DFT results

With DFT-HSE06, we obtain for a N$_{\mathrm{i}}$ center in wurtzite AlN a (0/−1) level relative to the valence band maximum of 2.71 eV, a (0/−1) level's depth below the conduction band minimum of 2.89 eV, a (−1/−3) level relative to the valence band maximum of 5.01 eV and a (−1/−3) level's depth below the conduction band minimum of 0.58 eV.